SnGeTa2O6 in C2, No. 5 by MACE-MPA-0 (machine-learned potential) (remark: doubtful: the cell and its end members may not have kept one structure) -> mixing energy relative to SnTaO3 and GeTaO3 in the C2 structure -2.204 meV/atom